Computed values

Compound & Symmetry & Theory & Result \\
\hline
NaTlNpCl$_6$ & P$\bar{3}$1c, trigonal & r²SCAN+rVV10 & electron DOS effective mass 17 m₀; electron effective density of states (Nc) at 300 K 1.7e+21 cm^-3; gap to the next-higher conduction band in the same spin channel 0.00 eV; separation between the spin-up and spin-down conduction band minima 0.50 eV; valence-band hole effective mass 11 m₀; m$_h$* (DOS) 8.4 m₀ \\
CaMg$_3$Br$_8$ & R$\bar{3}$m, rhombohedral & r²SCAN+rVV10 & electron DOS effective mass 0.32 m₀; electron effective density of states (Nc) at 300 K 4.6e+18 cm^-3; CB1–CB2 separation 0.37 eV; valence-band hole effective mass 1.4 m₀; m$_h$* (DOS) 2.3 m₀; hole effective density of states (Nv) at 300 K 8.7e+19 cm^-3 \\
Sc3NTe3 & P21/c & DFT (r2SCAN) & electron DOS effective mass 1.9 m₀; electron effective density of states (Nc) at 300 K 6.5e+19 cm^-3; CB1–CB2 separation 0.00 eV; valence-band hole effective mass 0.40 m₀; m$_h$* (DOS) 0.46 m₀; hole effective density of states (Nv) at 300 K 7.8e+18 cm^-3 \\
Rb$_2$HgCl$_2$F$_2$ & I4/mmm, tetragonal & r²SCAN+rVV10 & electron DOS effective mass 0.57 m₀; electron effective density of states (Nc) at 300 K 1.1e+19 cm^-3; CB1–CB2 separation 3.77 eV; valence-band hole effective mass 2.8 m₀; m$_h$* (DOS) 7.3 m₀; hole effective density of states (Nv) at 300 K 5e+20 cm^-3 \\
Tl$_6$MgBr$_8$ & Fm$\bar{3}$m, cubic & r²SCAN+rVV10 & electron DOS effective mass 0.31 m₀; electron effective density of states (Nc) at 300 K 4.3e+18 cm^-3; CB1–CB2 separation 0.39 eV; valence-band hole effective mass 0.75 m₀; m$_h$* (DOS) 1.7 m₀; hole effective density of states (Nv) at 300 K 5.6e+19 cm^-3 \\
RbTiI$_3$ & P1, triclinic & r²SCAN+U+rVV10 & electron DOS effective mass 14 m₀; electron effective density of states (Nc) at 300 K 1.3e+21 cm^-3; gap to the next-higher conduction band in the same spin channel 0.01 eV; separation between the spin-up and spin-down conduction band minima 0.00 eV; valence-band hole effective mass 6.0 m₀; m$_h$* (DOS) 6.9 m₀ \\
C20H26N4O6S2 & P-1 & r²SCAN+rVV10 & electron DOS effective mass 3.4 m₀; electron effective density of states (Nc) at 300 K 1.6e+20 cm^-3; CB1–CB2 separation 0.75 eV; valence-band hole effective mass 9.6 m₀; m$_h$* (DOS) 6.7 m₀; hole effective density of states (Nv) at 300 K 4.4e+20 cm^-3 \\
γ-Er$_2$Si$_2$O$_7$ & - & DFT (r2SCAN) & electron DOS effective mass 0.49 m₀; electron effective density of states (Nc) at 300 K 8.6e+18 cm^-3; CB1–CB2 separation 1.03 eV; valence-band hole effective mass 3.0 m₀; m$_h$* (DOS) 3.2 m₀; hole effective density of states (Nv) at 300 K 1.5e+20 cm^-3 \\
Cs$_3$BS$_3$ & P2$_1$/c, monoclinic & r²SCAN+rVV10 & electron DOS effective mass 3.1 m₀; electron effective density of states (Nc) at 300 K 1.4e+20 cm^-3; CB1–CB2 separation 0.00 eV; valence-band hole effective mass 6.0 m₀; m$_h$* (DOS) 9.4 m₀; hole effective density of states (Nv) at 300 K 7.3e+20 cm^-3 \\
BaAl$_2$O$_4$ & Pnma, orthorhombic & DFT (r2SCAN) & electron DOS effective mass 2.0 m₀; electron effective density of states (Nc) at 300 K 7.1e+19 cm^-3; CB1–CB2 separation 0.00 eV; valence-band hole effective mass 4.4 m₀; m$_h$* (DOS) 8.8 m₀; hole effective density of states (Nv) at 300 K 6.5e+20 cm^-3 \\
C$_{12}$H$_{12}$EuNaO$_{12}$ & C222$_1$, orthorhombic & r²SCAN+rVV10 & electron DOS effective mass 17 m₀; electron effective density of states (Nc) at 300 K 1.8e+21 cm^-3; gap to the next-higher conduction band in the same spin channel 0.00 eV; separation between the spin-up and spin-down conduction band minima 2.67 eV; valence-band hole effective mass 3.1 m₀; in-plane m$_h$* 2.1 m₀ \\
Ag$_3$(NO$_3$)$_2$(N$_3$) & Cmc2$_1$, orthorhombic & DFT (r2SCAN) & electron DOS effective mass 3.9 m₀; electron effective density of states (Nc) at 300 K 1.9e+20 cm^-3; CB1–CB2 separation 0.04 eV; valence-band hole effective mass 2.7 m₀; m$_h$* (DOS) 5.1 m₀; hole effective density of states (Nv) at 300 K 2.9e+20 cm^-3 \\